r2SCAN meta-GGA predicts that Li2MgH4 (space group I4/mmm, no. 139) has a volume of 10.4 Å³/atom.